Calculated properties

Calculations on Ag_4 on TiN(111):F, with F in all sites of the next N layer (lowest total energy among the structures sampled, no cluster-surface reaction) with DFT-PBEsol (remark: the same calculation in r2SCAN+rVV10 missed its lab check; a larger cell may hold a lower, longer shape; a cluster changed between flat and heaped in this method; an idealized termination; the flat form isn't level) yield a −E$_{form}$ per atom of the adsorbed cluster, relative to isolated adatoms (positive = stable) of 1.34 eV, an E$_{detach}$ (one atom to an isolated adatom) of 2.04 eV, a formation energy per atom with respect to bulk metal of 1.70 eV, a binding energy per atom relative to free atoms (positive = bound) of 1.39 eV and a fragmentation energy into adsorbed clusters of 2 and 2 atoms of 1.43 eV.